{"compound": "defect chalcopyrite cadmium thioaluminate", "method": "PBEsol", "lowest zone-center optical phonon frequency (negative if imaginary) [cm⁻¹]": 87.42, "⟨ε∞⟩": 5.282, "static refractive index n(0) averaged over directions": 2.298, "birefringence Δn (ne − no)": -0.025}
{"compound": "sodium antimony disulfide", "space_group": "#6", "method": "PBEsol", "lowest zone-center optical phonon frequency (negative if imaginary) [cm⁻¹]": 85.93}
{"compound": "BPt₂", "space_group": "#194", "system": "+2.25% (0001) biaxial strain, out-of-plane dimension fixed", "method": "PET-OMat-S (machine-learned potential)", "lowest zone-center optical phonon frequency (negative if imaginary) [cm⁻¹]": 10.56}
{"compound": "MnP-type tungsten phosphide", "space_group": "#62", "system": "-2% isotropic strain within the (010) plane", "method": "HSE06", "lowest zone-center optical phonon frequency (negative if imaginary) [cm⁻¹]": 136.6}
{"compound": "rhombohedral potassium niobate", "system": "+2% (0001) biaxial strain, out-of-plane dimension fixed", "method": "PBEsol", "lowest zone-center optical phonon frequency (negative if imaginary) [cm⁻¹]": 156.9, "⟨ε∞⟩": 5.206, "static refractive index n(0) averaged over directions": 2.282, "birefringence Δn (ne − no)": -0.140, "measured": "unstrained KNbO3 (Amm2): electronic permittivity 4.5 (single crystal, at 1060 nm, square of refractive index at 1.06 um), refractive index 2.21 (single crystal); unstrained KNbO3 (orthorhombic, Amm2): size of the birefringence 0.1323 (single crystal, at 1064 nm)"}
{"compound": "La₂PtTe", "space_group": "#166", "method": "HISS", "lowest zone-center optical phonon frequency (negative if imaginary) [cm⁻¹]": 67.79}
{"compound": "rhodium(III) bromide", "space_group": "#12", "system": "under 2 GPa pressure", "method": "r2SCAN+D3(BJ)", "lowest zone-center optical phonon frequency (negative if imaginary) [cm⁻¹]": 79.54}
{"compound": "molybdenum dinitride", "space_group": "#194", "system": "under uniaxial strain of -2.4% in the [11-20] direction", "method": "r²SCAN", "lowest zone-center optical phonon frequency (negative if imaginary) [cm⁻¹]": 160.2, "direction-averaged lattice contribution to the thermal conductivity at 300 K [W/m-K]": 129.8, "κL (⊥ c, 300 K) [W/m-K]": 128.9, "c-axis lattice thermal conductivity at 300 K [W/m-K]": 131.5, "mean κ_lat of the monoisotopic crystal at T = 300 K [W/m-K]": 183.3}